{"compound": "m-zirconia", "system": "calcium–chlorine complex (Ca_{Zr}–Cl_{O}), charge 0, spin 1/2, on the O site with 3 Zr at a mean 2.09 Å, about C1 symmetry, nucleus: Zr with 7 O at 2.05 to 2.25 Å, 4.5 Å from the atom with the most spin", "method": "HSE", "remark": "this charge is never the stable one; the isotropic part is numerically unsure by about 3 MHz; the isotropic part lacks core polarization", "A(⁹¹Zr) principal value (smallest in magnitude) [MHz]": -4.37, "⁹¹Zr hyperfine interaction tensor eigenvalue of second-largest magnitude [MHz]": -4.44, "A(⁹¹Zr) principal value (largest in magnitude) [MHz]": -9.26}